Simulation summary

1. GaLiTe2 (space group R3m, No. 160), V_Te^× (next to 3 Ga and 1 Li), 28 atoms per supercell: PBEsol mean radial displacement of the defect's first coordination shell (positive outward) -0.065 angstrom, maximum host-atom displacement 0.158 angstrom
2. MoS4Se2W2 (space group Cm, No. 8): HSE06@PBE calculated minimum vertical band gap 1.911 eV